NbMoAl6 in C2/m; PBEsol+DMFT; largest lasting moment of a d shell in the paramagnet: 0.397 μB; largest instantaneous moment of a d shell: 1.750 μB
triclinic H$_8$Mn$_4$P$_4$SO$_{19}$ in P1; PBEsol+DMFT (remark: not the ground state); largest lasting moment of a d shell in the paramagnet: 3.998 μB; largest instantaneous moment of a d shell: 4.082 μB
monoclinic HfVS$_2$Te$_2$ in P2/m; PBEsol+DMFT; largest lasting moment of a d shell in the paramagnet: 1.468 μB; largest instantaneous moment of a d shell: 2.172 μB
tetragonal GdFe$_2$B$_2$ in I4/mmm; PBEsol+DMFT; largest lasting moment of a d shell in the paramagnet: 0.440 μB; largest instantaneous moment of a d shell: 1.746 μB; mass enhancement of the quasiparticles: 1.554
tetragonal SrFeCoSi$_2$ in I$\bar{4}$m2; PBEsol+DMFT; largest lasting moment of a d shell in the paramagnet: 0.294 μB; largest instantaneous moment of a d shell: 1.702 μB; mass enhancement of the quasiparticles: 1.323
rhombohedral CoPtNi$_3$ in R3m; PBEsol+DMFT; largest lasting moment of a d shell in the paramagnet: 1.244 μB; largest instantaneous moment of a d shell: 1.770 μB; mass enhancement of the quasiparticles: 2.618
tetragonal YMnCrSi$_2$ in I$\bar{4}$m2, substitutional La on the Y site, sublattice concentration 1/5; PBEsol+DMFT; largest lasting moment of a d shell in the paramagnet: 2.085 μB; largest instantaneous moment of a d shell: 2.702 μB
cubic La$_6$NiSn$_2$ in Fm$\bar{3}$m, (111) facet, 5.9 Å slab; PBEsol+DMFT; largest lasting moment of a d shell in the paramagnet: 0.106 μB; largest instantaneous moment of a d shell: 1.057 μB; mass enhancement of the quasiparticles: 1.036
hexagonal ZrCoC in P$\bar{6}$2m; PBEsol+DMFT; largest lasting moment of a d shell in the paramagnet: 0.510 μB; largest instantaneous moment of a d shell: 1.504 μB; mass enhancement of the quasiparticles: 1.775
Fe2AlB2 in Cmmm, Mn substituting for Fe, 1 in 10; PBEsol+DMFT; largest lasting moment of a d shell in the paramagnet: 0.687 μB; largest instantaneous moment of a d shell: 1.946 μB
orthorhombic Ti$_2$Ta$_2$Pt$_4$Al$_5$Cu$_3$ in Fmm2; PBEsol+DMFT; largest lasting moment of a d shell in the paramagnet: 0.355 μB; largest instantaneous moment of a d shell: 1.635 μB; mass enhancement of the quasiparticles: 1.179
trigonal V$_3$W$_4$C$_2$N$_5$ in P3m1; PBEsol+DMFT; largest lasting moment of a d shell in the paramagnet: 0.168 μB; largest instantaneous moment of a d shell: 1.721 μB